* N on O's site in amorphous InGaZnO4, at an O site originally bonded to Ga at 1.84 Å, Ga at 1.88 Å, Zn at 2.03 Å: r2SCAN (remark: a learned potential made the glass; not checked against measurements, and a related check on crystals missed; one site in one model) incorporation energy of ½N2 into the O vacancy (initial charge 0, final charge -1, Fermi energy at the CBM, negative if exothermic) 0.35 eV, incorporation energy of ½N2 into the O vacancy (initial charge +2, final charge -1, Fermi energy at the CBM, negative if exothermic) 0.60 eV